Computed values

RbPu3O9 in P-1 was studied in r2SCAN+U, where its electrons per atom (filled shells, O 2p) equals 4.4 and its band centre from the Fermi level (filled shells, O 2p) equals -3.39 eV.
Within r2SCAN+rVV10, Ba4Bi2O in P21/m is found to have an electrons per atom (filled shells, Ba 5p) of 5.9, a band centre from the valence band top (filled shells, Ba 5p) of -13.38 eV, an electrons per atom (filled shells, Bi 6s) of 1.8, a band centre from the valence band top (filled shells, Bi 6s) of -9.35 eV, an electrons per atom (filled shells, Bi 6p) of 4.8 and a band centre from the valence band top (filled shells, Bi 6p) of -0.83 eV.
Within r2SCAN, Ti3AlN in Cmcm is found to have an electrons per atom (filled shells, Ti 3d) of 2.8, a band centre from the Fermi level (filled shells, Ti 3d) of -1.87 eV, an electrons per atom (filled shells, Al 3p) of 2.6, a band centre from the Fermi level (filled shells, Al 3p) of -2.35 eV, an electrons per atom (filled shells, N 2p) of 4.1 and a band centre from the Fermi level (filled shells, N 2p) of -5.24 eV.
Cd4TeSe3 in P-43m was studied in r2SCAN+rVV10, where its electrons per atom (filled shells, Cd 4d) equals 10, its band centre from the valence band top (filled shells, Cd 4d) equals -8.01 eV, its electrons per atom (filled shells, Te 5s) equals 1.9, its band centre from the valence band top (filled shells, Te 5s) equals -10.56 eV, its electrons per atom (filled shells, Te 5p) equals 5.1 and its band centre from the valence band top (filled shells, Te 5p) equals -1.71 eV.